Calculated properties

Task: estimate the r2SCAN meta-GGA result for an O atom (bonded to 4 Zn at 1.93 to 2.12 Å) in am-InGaZnO4 (pristine, quenched model 8) (remark: such values missed their lab check; a learned potential made the glass).
Answer: oxygen-17 quadrupolar coupling C_Q 3.42 MHz and quadrupolar asymmetry parameter η_Q 0.23